NaSrBO3 (P21/c): calculated and measured properties

### Density
| source | value | notes |
|---|---|---|
| measured | 3.824 g/cm³ | X-ray density, powder X-ray diffraction |
| r²SCAN | 3.86 g/cm³ | calculated |